| Crystal | System | Method | Remark | Number of free carriers per dopant in the host's bands |
|---|---|---|---|---|
| bulk ZnO (P63mc) in which rhenium occupies 2.78% of the zinc positions (impurity density 1.2×10²¹ cm⁻³) | periodic array of neutral dopants, undoped r2SCAN lattice, site symmetry 1, no SOC | HSE06 on r²SCAN geometries | not checked against measurements; another form is close in energy, and other methods may prefer it; one dopant per cell can't show mixed charge states | 0.00 |
| α-Ga$_{2}$O$_{3}$ (R-3c) with Nb/(Nb+Ga) = 3.12% (1.3×10²¹ cm⁻³) | regularly spaced neutral dopants, constrained to the pristine r2SCAN cell, no SO coupling | LAK on r²SCAN geometries | not checked against measurements; one dopant per cell can't show mixed charge states | 0.00 |